DFT (PBEsol) gives HfNi₂Si₃ (P4̄m2) a lowest ω_opt(Γ) (< 0 if imaginary) of 116.7 cm-1. HSE06 hybrid DFT predicts that KYSTe (R3m) (remark: without LO-TO splitting) has an ω_max(Γ) of 241 cm-1. optB86b-vdW gives Sr₂CrO₂Cl₂ (I4/mmm) (remark: not the ground state) a magnetic moment per atom of 0.57 μB/atom. PET-OMat-S (machine-learned potential) predicts that BaBi (P6̄2m) (remark: without LO-TO splitting) has an ω_max(Γ) of 99 cm-1. r2SCAN meta-GGA predicts that LT-zirconium(IV) molybdate ((001)-plane biaxial strain: +1.6%) has a lowest ω_opt(Γ) (< 0 if imaginary) of 38.80 cm-1, an average ε∞ of 3.406 and a polarization-averaged long-wavelength refractive index of 1.845. PET-OMAD-S (machine-learned potential) predicts that V₃Cr₂W₇ (Immm) ((100)-plane biaxial strain: +3.6%, cell clamped out of plane) has a total energy per atom referenced to zero strain of 60.94 meV/atom and an average in-plane normal stress (+ tensile, − compressive) of 17.71 GPa. DFT (PBEsol) gives pyrochlore Lu2Ti2O7 (Fd-3m) (+0.5% uniaxial strain along [001]) a calculated lowest direct band-gap energy E_dir of 2.606 eV. DFT-LDA gives ordered Cd₀.₄Zn₀.₆S₀.₄Se₀.₆ (Imm2) an effective mass of electrons of 0.08 m0.